Ba2CuZnGe2 (space group P-6m2), on the lattice of Ba2CuZnSn2 by GGA-PBEsol (remark: doubtful) → Drude plasma energy ħω_p along the c axis 0.544 eV, bulk resistivity × MFP, c direction 309.6 10⁻¹⁶ Ω m²
BaPt2In2 (space group I4/mmm), at 3 GPa by r²SCAN → mean atomic volume 23.5 Å³ per atom
Cs4AgAuPAs (space group Cm) by MS1 → mean atomic volume 37.1 Å³ per atom
Zr3Se4Te2 (space group P-3m1) by r2SCAN+rVV10 (remark: without LO-TO splitting) → highest optical phonon frequency at Γ 253 cm-1